DFT-r2SCAN run on orthorhombic AlSrSi (Cmcm) finished: density ρ = 3.399 g/cm^3, mean NN distance = 2.859 Å, unit-cell edge length a = 3.967 Å, b lattice parameter = 11.72 Å, length of lattice vector c = 5.998 Å, average distance from the Sr site to its 17 nearest neighbors = 3.571 Å
DFT-r2SCAN run on rhombohedral MoHf₄ (R3̄m) finished: density ρ = 13.07 g/cm^3, mean NN distance = 2.764 Å, unit-cell edge length a = 4.906 Å, length of lattice vector c = 14.81 Å, average distance from the Hf site to its first coordination shell = 3.121 Å
DFT-HSE06 run on LiCuInAlS4 (I-4) finished: density ρ = 3.442 g/cm^3, mean NN distance = 2.320 Å, unit-cell edge length a = 5.485 Å, length of lattice vector c = 10.92 Å, average distance from S to its 4 nearest neighbors = 2.374 Å
DFT-r2SCAN run on Rb2TaCl3F (Immm) finished: density ρ = 4.549 g/cm^3, mean NN distance = 2.619 Å, unit-cell edge length a = 4.319 Å, b lattice parameter = 4.871 Å, length of lattice vector c = 16.56 Å, average distance from the Ta site to its 2 nearest neighbors = 2.159 Å
DFT-HSE06 run on orthorhombic ordered Ga₀.₆₂₅Al₀.₃₇₅Sb₀.₂₅As₀.₇₅ (Amm2) finished: density ρ = 4.780 g/cm^3, mean NN distance = 2.486 Å, unit-cell edge length a = 4.101 Å, b lattice parameter = 16.41 Å, length of lattice vector c = 11.59 Å, average distance from Sb to its 4 nearest neighbors = 2.616 Å
DFT-PBEsol run on orthorhombic Nb₂CaO₅ (Pmmn) finished: density ρ = 4.694 g/cm^3, mean NN distance = 1.951 Å, unit-cell edge length a = 3.630 Å, b lattice parameter = 12.17 Å, length of lattice vector c = 4.899 Å, average distance from the Nb site to its first coordination shell = 1.799 Å
DFT-r2SCAN run on B1 AlAs finished: density ρ = 4.654 g/cm^3, mean NN distance = 2.629 Å, unit-cell edge length a = 5.259 Å, shortest distance between aluminum and a neighbouring atom = 2.629 Å; vs measured: AlAs (F-43m): density 3.7 g/cm³
DFT-r2SCAN run on BaLaNO (R3m) finished: density ρ = 6.372 g/cm^3, mean NN distance = 2.609 Å, unit-cell edge length a = 3.808 Å, length of lattice vector c = 19.06 Å, average distance from the Ba site to its 6 nearest neighbors = 2.839 Å
DFT-r2SCAN run on RhIr (P-3m1) finished: density ρ = 17.48 g/cm^3, mean NN distance = 2.692 Å, unit-cell edge length a = 2.719 Å, length of lattice vector c = 8.761 Å, average distance from the Ir site to its 12 nearest neighbors = 2.707 Å
DFT-r2SCAN run on tetragonal GaSb₄P₂As₃ (I4̄m2) finished: density ρ = 5.023 g/cm^3, mean NN distance = 2.609 Å, unit-cell edge length a = 3.923 Å, length of lattice vector c = 36.24 Å, average distance from the Sb site to its 4 nearest neighbors = 2.753 Å
DFT-r2SCAN run on trigonal AgAs (P3̄m1) finished: density ρ = 6.860 g/cm^3, mean NN distance = 2.451 Å, unit-cell edge length a = 4.225 Å, length of lattice vector c = 5.723 Å, average distance from the Ag site to its 3 nearest neighbors = 2.606 Å
DFT-HSE06 run on monoclinic Ga₃InBNP₄ (Cm) finished: density ρ = 4.520 g/cm^3, mean NN distance = 2.084 Å, unit-cell edge length a = 12.00 Å, b lattice parameter = 3.648 Å, length of lattice vector c = 9.085 Å, cell angle beta (conventional cell) = 119.2 degrees
DFT-r2SCAN run on rhombohedral GaAlMg₃Se₆ (R3m) finished: density ρ = 3.965 g/cm^3, mean NN distance = 2.518 Å, unit-cell edge length a = 4.001 Å, length of lattice vector c = 58.31 Å, average distance from the Se site to its first coordination shell = 2.600 Å
DFT-r2SCAN run on tetragonal Au₂AlCaBa (I4̄m2) finished: density ρ = 7.492 g/cm^3, mean NN distance = 3.001 Å, unit-cell edge length a = 4.583 Å, length of lattice vector c = 12.63 Å, average distance from the Al site to its 8 nearest neighbors = 3.053 Å
DFT-r2SCAN run on rhombohedral YAsO₃ (R3m) finished: density ρ = 4.047 g/cm^3, mean NN distance = 1.875 Å, unit-cell edge length a = 6.092 Å, length of lattice vector c = 8.114 Å, average distance from the As site to its 6 nearest neighbors = 2.545 Å
DFT-PBEsol run on triclinic BiSb₃Si₂O₁₀ (P1) finished: density ρ = 6.040 g/cm^3, mean NN distance = 1.846 Å, unit-cell edge length a = 5.336 Å, b lattice parameter = 5.343 Å, length of lattice vector c = 8.070 Å, average distance from Bi to its 6 nearest neighbors = 2.366 Å
DFT-PBEsol run on SrCaCdS3 (C2/c) finished: density ρ = 4.069 g/cm^3, mean NN distance = 2.760 Å, unit-cell edge length a = 7.000 Å, b lattice parameter = 11.92 Å, length of lattice vector c = 6.990 Å, cell angle beta (conventional cell) = 109.8 degrees
r²SCAN+rVV10 run on trigonal Mo₃STe₅ (P3m1) finished: density ρ = 7.256 g/cm^3, mean NN distance = 2.663 Å, unit-cell edge length a = 3.467 Å, length of lattice vector c = 21.06 Å, average distance from the Mo site to its first coordination shell = 2.665 Å
DFT-r2SCAN run on orthorhombic Mn₆Ta₃Zr₂Hf (Cmmm) finished: density ρ = 11.40 g/cm^3, mean NN distance = 2.662 Å, unit-cell edge length a = 4.383 Å, b lattice parameter = 13.14 Å, length of lattice vector c = 6.243 Å, average distance from Hf to its 8 nearest neighbors = 2.737 Å
DFT-r2SCAN run on hexagonal WTi₂C₂Si (P6₃mc) finished: density ρ = 7.743 g/cm^3, mean NN distance = 2.201 Å, unit-cell edge length a = 3.077 Å, length of lattice vector c = 17.35 Å, average distance from the W site to its 3 nearest neighbors = 2.119 Å
DFT-HSE06 run on trigonal Cu₂Mg₂Ba₃P₄ (P3̄m1) finished: density ρ = 4.444 g/cm^3, mean NN distance = 2.744 Å, unit-cell edge length a = 4.297 Å, length of lattice vector c = 16.63 Å, average distance from the P site to its first coordination shell = 2.553 Å
r²SCAN+D3(BJ) run on Hf6Te3Se (Amm2) finished: density ρ = 10.63 g/cm^3, mean NN distance = 2.859 Å, unit-cell edge length a = 5.148 Å, b lattice parameter = 5.147 Å, length of lattice vector c = 18.08 Å, average distance from Te to its 5 nearest neighbors = 2.928 Å
DFT-r2SCAN run on trigonal ordered Cd₀.₃₇₅Zn₀.₆₂₅S (P3m1) finished: density ρ = 4.417 g/cm^3, mean NN distance = 2.375 Å, unit-cell edge length a = 3.922 Å, length of lattice vector c = 25.98 Å, average distance from the Cd site to its 4 nearest neighbors = 2.502 Å
DFT-r2SCAN run on orthorhombic Ni₅Mn (Cmmm) finished: density ρ = 8.800 g/cm^3, mean NN distance = 2.464 Å, unit-cell edge length a = 3.524 Å, b lattice parameter = 10.58 Å, length of lattice vector c = 3.527 Å, average distance from the Ni site to its 12 nearest neighbors = 2.491 Å
DFT-r2SCAN run on trigonal Sn₂Ag₂LaSr (P3̄m1) finished: density ρ = 6.768 g/cm^3, mean NN distance = 3.008 Å, unit-cell edge length a = 4.832 Å, length of lattice vector c = 8.248 Å, average distance from the Sn site to its 3 nearest neighbors = 2.791 Å
DFT-r2SCAN run on Ti4InGeN2 (P-6m2) finished: density ρ = 6.247 g/cm^3, mean NN distance = 2.277 Å, unit-cell edge length a = 3.048 Å, length of lattice vector c = 13.45 Å, average distance from the In site to its 12 nearest neighbors = 3.012 Å
DFT-PBEsol run on rhombohedral ScRbK₂I₆ (R3) finished: density ρ = 3.541 g/cm^3, mean NN distance = 3.060 Å, unit-cell edge length a = 8.516 Å, length of lattice vector c = 21.73 Å, average distance from the Sc site to its 6 nearest neighbors = 2.877 Å
DFT-r2SCAN run on trigonal La₂Ag₂SiGa (P3m1) finished: density ρ = 6.747 g/cm^3, mean NN distance = 2.809 Å, unit-cell edge length a = 4.495 Å, length of lattice vector c = 8.316 Å, average distance from the Ga site to its 3 nearest neighbors = 2.607 Å
DFT-r2SCAN run on orthorhombic AuSrBa₂ (Amm2) finished: density ρ = 4.824 g/cm^3, mean NN distance = 3.363 Å, unit-cell edge length a = 4.345 Å, b lattice parameter = 4.941 Å, length of lattice vector c = 17.93 Å, average distance from the Sr site to its 2 nearest neighbors = 3.322 Å
DFT-r2SCAN run on orthorhombic In₃Zr₃Mg₂ (C222) finished: density ρ = 6.165 g/cm^3, mean NN distance = 2.978 Å, unit-cell edge length a = 6.092 Å, b lattice parameter = 9.816 Å, length of lattice vector c = 6.007 Å, average distance from Zr to its 12 nearest neighbors = 3.177 Å
DFT-HSE06 run on orthorhombic RbC (Immm) finished: density ρ = 2.644 g/cm^3, mean NN distance = 2.213 Å, unit-cell edge length a = 5.040 Å, b lattice parameter = 6.284 Å, length of lattice vector c = 7.732 Å, average distance from the Rb site to its 6 nearest neighbors = 3.216 Å
DFT-HSE06 run on tetragonal ordered ZnSn₀.₅Si₀.₅P₂ (I4̄) finished: density ρ = 3.990 g/cm^3, mean NN distance = 2.325 Å, unit-cell edge length a = 5.533 Å, length of lattice vector c = 10.91 Å, average distance from P to its 4 nearest neighbors = 2.388 Å